First-principles data

DFT-PBEsol gives the band of the C-C stretch of CH3 bonded to C (mixed with the wag of CH2 bonded to C and Si; one mode per cell) at the reacting site after the step O-H* + Si(nPr)(OMe)3 → O-Si(nPr)(OMe)2* + MeOH on amorphous SiO2 with 4.1 OH per nm² (1.5 nm² cell) (remark: not checked against measurements; one small patch, and a learned potential made the glass; the product may have lower forms; rough, from few k-points) an absolute IR intensity A per cell (E ∥ surface, both directions summed) of 6.6 km/mol.
rev-vdW-DF2 gives the band of the wag of SbH2 bonded to Ge (one mode per cell) at the reacting site after the step SbH3(g) → SbH2* + H* (at the two atoms of one dimer (bare Ge and bare Ge)) on otherwise hydrogen-saturated 2×1 silicon (001) surface (cell covering 2.4 square nanometres) (remark: not checked against measurements; the product may have lower forms) an IR intensity per cell with the field normal to the surface of 13 km/mol.
r2SCAN+rVV10 gives the band of the umbrella of CH3 bonded to C (2 modes per cell) at the reacting site after the step N-H* + Hf(MeCp)2Me(OMe) → N-Hf(MeCp)2(OMe)* + CH4 on β-phase Si₃N₄ (0001) surface with areal densities of 6.0 NH₂/nm² and 6.0 NH/nm² (cell covering 1.5 square nanometres) (remark: not checked against measurements; the product may have lower forms) an IR intensity per cell with the field normal to the surface of 0.9 km/mol.
DFT-PBEsol gives the band of the rock of CH3 bonded to Si (mixed with the antisymmetric Si-C stretch of CH3 bonded to Si; the 3rd highest in wavenumber of 3 such; 2 modes per cell) at the reacting site after the step O-H* + SiMe3(NMe2) → O-SiMe3* + HNMe2 on OH-terminated monoclinic HfO₂(001) (7.6 bridging OH nm⁻²) (cell covering 1.1 square nanometres) (remark: not checked against measurements; the product may have lower forms) an IR intensity per cell with the field normal to the surface of 0.2 km/mol.
rev-vdW-DF2 predicts that the band of the bend of OH bonded to two Al and Mo (mixed with the bend of OH bonded to two Al; the highest in wavenumber of 4 such; one mode per cell) at the reacting site after the step O-H* + MoOCl4 → O-MoOCl3* + HCl on hydroxylated α-Al2O3(0001), with 15.3 bridging OH per nm² (1.4 nm² cell) (remark: not checked against measurements; the product may have lower forms) has an IR intensity per cell with the field normal to the surface of 14 km/mol.
r2SCAN+rVV10 gives the band of the symmetric Hf-N stretch of N bonded to two C and Hf (mixed with the rock of CH3 bonded to N; one mode per cell) at the reacting site after the step Ge-H* + Hf(NMe2)4 → Ge-Hf(NMe2)3* + HNMe2 on H/Ge(100)-(2×1) at 1 ML coverage (one H on each dimerized Ge) (cell covering 1.3 square nanometres) (remark: not checked against measurements; this method's intensities are noisy on Si and Ge, and weak ones by twofold or more; the product may have lower forms) an IR intensity per cell with the field normal to the surface of 2.2 km/mol.